compound & symmetry & theory & average volume per atom [Å3/atom] \\
\hline
SrRh$_{2}$Sn$_{2}$ & No. 139 & PET-OMAD-S (machine-learned potential) & 22 \\
Nb$_{4}$SnC$_{2}$S & No. 187 & PBEsol & 14 \\